First-principles data

brookite TiO2 with 1 Al for Ti and 1 Ta for Ti in 16 formula units, lowest-energy configuration found, zero stress by PBEsol (remark: the same calculation in r2SCAN+rVV10 missed its lab check; these methods wrongly put other TiO2 phases below rutile; the brookite cell's phonons weren't tested) → ΔE vs. rutile -31.4 meV per formula unit
gas-phase reaction MoCl2(OH)3 → MoCl(OH)3 + Cl by a collision-limit estimate on r2SCAN-D4//PBE0-D3(BJ) (remark: not checked against measurements) → maximum possible log10 k∞ at 200 °C, k∞ in s⁻¹ -15.3, maximum possible log10 k∞ at 300 °C, k∞ in s⁻¹ -9.7, maximum possible log10 k∞ at 400 °C, k∞ in s⁻¹ -5.8
non-crystalline In–Ga–Zn oxide with [In]:[Ga]:[Zn] = 5:1:6, Ga atom (neighbours O at 1.85, 1.86 and 1.87 Å; H at 1.63 Å; nearest metal In at 3.02 Å; 1.63 Å from the defect) at an O vacancy holding one H (charge +1; as H on metal; the missing O was bonded to 1 In, 1 Ga and 1 Zn; nearest metals Zn at 1.8 Å, Ga at 2.0 Å, In at 2.7 Å, Zn at 3.3 Å and Zn at 3.4 Å) by r²SCAN (remark: not checked against measurements; a learned potential made the glass; without the cell's charged background, about 0.2 eV higher per unit of positive charge; with the core hole its sign may differ) → initial-state Ga 1s binding energy relative to the average for gallium in the defect-free film 0.32 eV, initial-state Ga 1s core-level shift (CLS) from the same atom's binding energy in the pristine structure 0.44 eV
the reaction Ru(cymene)(chd)* → Ru(cyclo[C(C(CH3)2)CHCHC(CH3)CHCH])(chd)* + H* on Ru(0001), chd: 1,3-cyclohexadiene, cymene: p-cymene by rev-vdW-DF2 → C-H bond length in the transition state (breaking bond) 1.48 Å, imaginary frequency of the transition state (magnitude, rigid slab) 831 cm⁻¹, net Bader charge of the adsorbate at the transition state -0.22 e, ZPE(TS) − ZPE(reactant state) -0.13 eV
amorphous indium-gallium oxide (3:1 In:Ga), In atom (bonded to 6 O; 3.88 Å from the defect) at an O vacancy (charge 0; the missing O was bonded to 1 In and 2 Ga; nearest metals Ga at 2.0 Å, In at 2.0 Å, Ga at 2.7 Å, Ga at 3.2 Å and In at 3.5 Å) by LAK on r2SCAN geometries (remark: such values missed their lab check, which had only other elements; a learned potential made the glass; the sign means little, as η is near 1) → C_Q(¹¹⁵In) -181 MHz
non-crystalline In–Ga–Zn oxide with [In]:[Ga]:[Zn] = 3:1:1, Ga atom (bonded to 4 O; 3.44 Å from the defect) at an O vacancy holding one H (charge +1; as H on metal; the missing O was bonded to 2 In and 2 Zn; nearest metals Zn at 1.8 Å, In at 2.2 Å, Zn at 2.6 Å, In at 3.1 Å and Ga at 3.1 Å) by r²SCAN (remark: such values missed their lab check; a learned potential made the glass) → ⁷¹Ga QCC (C_Q) 9.7 MHz, EFG asymmetry parameter η 0.45
GeH<sub>3</sub>(SH)⁻(g) → GeH<sub>2</sub>(SH)⁻(g) + H(g) by ωB97M-V//ωB97X-D3(BJ) (remark: not checked against measurements; the ion is at best metastable) → energy of dissociation at 0 K 1.20 eV
baddeleyite (ZrO<sub>2</sub>), Cr<sub>i</sub> center by DD-RSH-CAM (remark: a lower state may be missing; this method missed its lab check on levels) → 0–0 transition energy for electron capture starting from charge state +3 3.47 eV, reorganization energy for electron capture by the q = +3 defect 1.69 eV, average phonon energy ⟨ħω⟩ for electron trapping at a defect of charge +3 58 meV, lower bound on the HR factor for electron capture at charge +3 29.2, classical nonradiative multiphonon (NMP) barrier for electron capture in charge state +3 0.47 eV, PL peak position for radiative electron capture by the +3 charge state 1.78 eV
gaseous Ti(NH2)2(NMe2)2⁺, doublet, cation of: diamidobis(dimethylamido)titanium by ωB97X-D3(BJ) → lowest spin population on any dimethylamino ligand from Hirshfeld analysis 0.12, highest Hirshfeld spin population ρ<sub>spin</sub> on a single NMe₂ ligand 0.91
a-HfO<sub>2</sub> with a surface OH coverage of 6.7 per nm², reaction Hf(NEtMe)4 → HfC12H32N4(H)* (in which the surface's O-H bond parts, with what it took from the surface in brackets; Hf(NEtMe)4 = tetrakis(ethylmethylamido)hafnium) at a full inhibitor layer of aniline (bound by aniline + OH* → C6H6N* + H2O; 4.2 per nm²), 1.19 nm² periodic slab, gas held at 10 Pa by transition-state theory on ωB97M-V//r2SCAN+rVV10 (remark: not checked against measurements; a product has no bond to the surface, and might desorb; a surface atom is drawn up, over an unknown barrier; an unconfirmed saddle; crowded by its periodic images; one patch of a glass that a learned potential made; the product can fall back, so it assumes a further step that takes 1 s; with estimated vibrations) → log10(r<sub>net</sub> / s⁻¹) per site at 150 °C, competing reactions neglected -32.5, log10(r<sub>net</sub> / s⁻¹) per site at 250 °C, competing reactions neglected -30.2, log10(r<sub>net</sub> / s⁻¹) per site at 350 °C, competing reactions neglected -28.6
monoclinic (P21/c) ZrO2 with Ca on 3.12% of the cation sites, compensating vacancies on 1.56% of the O sites and uncompensated vacancies on 1.56% of the O sites, stress-free, one quasi-random Zr31CaO62 cell by r2SCAN+rVV10 → crystallographic density 5.699 g/cm³, ω<sub>eff</sub> of the polar phonons 348 cm⁻¹
near-interface Sn_Ga plus H in an a-HfO<sub>2</sub>/a-InGaZnO<sub>4</sub> stack, a-InGaZnO<sub>4</sub> side of interface 1, d = 6.2 Å by TASK (remark: one site in one model; a metastable level in HSE06; the glass itself may hold the carrier; the same calculation in HSE06 missed its lab check) → thermodynamic transition level ε(+1/0) relative to the valence band maximum of amorphous InGaZnO<sub>4</sub> 1.54 eV
amorphous carbon hydrogenated to 36 at.% H (model composition C<sub>96</sub>H<sub>54</sub>), one triplet O2 molecule, bottleneck site of one cell, centred 1.43 Å from the nearest atom of the original gas-free glass, encircled by 26 C ring atoms, nearest contact oxygen to hydrogen at 1.70 Å by rev-vdW-DF2 on r2SCAN+rVV10 geometries (remark: not checked against measurements; the glass is a bond-switching model; the search can miss sites where the gas takes an electron or reacts; another electronic state may be lower) → diffusion barrier (highest point on the lowest-barrier path through the glass, relative to the lowest-energy site) 2.01 eV
α-As2Te3 (C2/m), Sn on Te's site, on the 4i site with 3 As neighbours at a mean 2.80 Å by r2SCAN+rVV10 → number of singly occupied orbitals in the 0 charge state 0.0, number of singly occupied orbitals in the -1 charge state 1, number of singly occupied orbitals in the -2 charge state 0.0, local magnetic moment on the Sn atom in charge state -1, within its PAW sphere 0.10 μB
Ca<sub>2</sub>Pd<sub>2</sub>Cd (Immm, No. 71), structure optimized with r2SCAN, axes chosen so that c > b > a by r²SCAN → Sharvin conductance per unit area through the (001) plane 0.401 ×10¹⁵ S/m², Sharvin conductance per unit area through the (100) plane 0.609 ×10¹⁵ S/m², Sharvin conductance per unit area through the (010) plane 0.508 ×10¹⁵ S/m², Sharvin conductance per unit area through the (110) plane 0.588 ×10¹⁵ S/m², Sharvin conductance per unit area through the (101) plane 0.606 ×10¹⁵ S/m², Sharvin conductance per unit area through the (011) plane 0.491 ×10¹⁵ S/m²
added La atom in a-Ta<sub>4</sub>N<sub>5</sub>, initial guess: largest voids, structure relaxed, mean across sites by r²SCAN (remark: a learned potential made the glass) → QTAIM charge of La at the saddle point of the hop with the smallest migration barrier 1.74 e, QTAIM atomic volume of La at the saddle point of the hop with the smallest migration barrier 18.9 Å^3, on-site magnetic moment of lanthanum at the saddle point of the lowest-activation-energy hop 0.0 μB, NN distance of La (saddle point, lowest-barrier hop) 2.37 Å
reversible dissociation of NH<sub>2</sub>OH(aq) to NH<sub>2</sub>O⁻(aq) and H⁺(aq), ligand, in any protonation state: hydroxylamine by ωB97M-V/SMD//B3LYP-D4 with no outer waters and a literature proton hydration energy (remark: this method missed its lab check; the method's mean absolute error on like measurements is 3.0 log units) → pKa (25 °C) 24.4, standard reaction free energy ΔG° at 25 °C 139.4 kJ mol⁻¹
amorphous Ga<sub>2</sub>O<sub>3</sub>, O atom (bonded to 3 Ga; 2.78 Å from the defect) at an O vacancy holding one H (charge -1; as H on metal; the missing O was bonded to 4 Ga; nearest metals Ga at 1.9 Å, Ga at 2.1 Å, Ga at 2.2 Å, Ga at 2.3 Å and Ga at 3.2 Å) by r²SCAN (remark: such values missed their lab check; a learned potential made the glass; metals trap two of the electrons, and in HSE06 such forms are almost never as stable as charge +1) → ¹⁷O quadrupole coupling constant (C_Q) 3.89 MHz, EFG asymmetry parameter η 0.71
amorphous InGaZnO<sub>4</sub>, Ga atom (bonded to 4 O; 3.96 Å from the defect) at interstitial H (charge -1; as H on metal; nearest metals In at 1.9 Å, In at 2.2 Å, Ga at 2.6 Å, Ga at 2.6 Å and Zn at 2.8 Å) by HSE06 on r2SCAN geometries (remark: such values missed their lab check; a learned potential made the glass; usually not the lowest form at this charge) → ⁷¹Ga QCC (C_Q) 20.0 MHz
dissociation of WCl(NH<sub>2</sub>) into W(NH<sub>2</sub>) and Cl in the gas phase by r2SCAN-D4//ωB97X-D3(BJ) (remark: not checked against measurements; a ground state's spin is unsure) → bond dissociation energy (BDE) at 0 K 5.01 eV
V_O–N complex near the a-Al<sub>2</sub>O<sub>3</sub>/a-InGaZnO<sub>4</sub> interface, a-Al<sub>2</sub>O<sub>3</sub> side of interface 2, d = 0.4 Å by HSE06 (remark: one site in one model; includes a wider rearrangement of the stack; an unsure charge correction; a lower structure may be missing; not checked against measurements) → E<sub>b</sub>(N) at constant q = +2 (vs. free N atom, E<sub>b</sub> > 0 means bound) 2.23 eV, E<sub>b</sub>(N) at E<sub>F</sub> = E<sub>V</sub> of a-InGaZnO<sub>4</sub> (vs. free N atom, E<sub>b</sub> > 0 means bound) 5.99 eV, energy gain on capture of a free N atom (positive if bound), Fermi level at the centre of the a-InGaZnO<sub>4</sub> gap 3.37 eV, E<sub>bind</sub> of N (isolated-atom reference, positive = stable against loss of the atom), E<sub>F</sub> at the amorphous InGaZnO<sub>4</sub> CBM 4.15 eV
NiSi (Pnma, No. 62), C<sub>i</sub> center by r2SCAN + defect scattering theory (remark: not checked against measurements) → isotropic average of the dilute-limit defect resistivity per at.% 26.4 μΩ cm per at.%, a-axis residual resistivity per atomic percent in the dilute limit 22.0 μΩ cm per at.%, specific residual resistivity along the b axis (dilute limit) 28.0 μΩ cm per at.%, residual resistivity increase per at.% of defects along [001], dilute limit 29.2 μΩ cm per at.%
clean Si(001)-(2×1) under +1.5% biaxial strain, reaction BH3(g) → BH2* + H* (dissociative adsorption) at the two atoms of one dimer (bare Si and bare Si), surface cell area 2.44 nm² by r2SCAN+rVV10 → transition-state interatomic distance of the B–Si bond made in the reaction 1.97 Å, transition-state interatomic distance of the H–Si bond made in the reaction 1.52 Å, d(B–H) at the TS (bond cleaved) 1.93 Å, lower bound on the TS imaginary frequency 272 cm⁻¹
gaseous IrCl4⁻, triplet, anion of: iridium tetrachloride by ωB97M-V//ωB97X-D3(BJ) (remark: the singlet is spin-contaminated, so the true gap is probably about twice this) → singlet–triplet splitting ΔE<sub>ST</sub> (singlet minus triplet, no ZPE) 0.30 eV